| Formula | Space group | System | Theory | Remark | Result |
|---|---|---|---|---|---|
| NiGe | P2_13 | -1% uniaxial deformation along [111] | OFR2 | doubtful: the average over energy may be far from the value at the Fermi level itself, and can even change the other way | DOS within ~0.2 eV of EF 0.411 states/eV per atom |
| Ni2AgAl5 | P2 | - | EAM (force field) | - | frequency of the lowest Γ-point optical mode (negative values denote imaginary frequencies) 93.05 1/cm |